According to DFT-r2SCAN, ScMnCo4Al2 (P4/mmm) has a magnetic moment per atom of 0.00 Bohr magnetons per atom.